a Ga dangling bond (backed by three N) with added O near the interface of Si3N4 on the polar faces of GaN, 0.6 Å into the GaN from interface 1, the Ga face, (0001), of GaN against Si3N4 by HSE06 (remark: one site in one model; shallow levels aren't counted; a lower structure may be missing; the passivant also bonds to other atoms) => stable charge state across the GaN band gap -1 e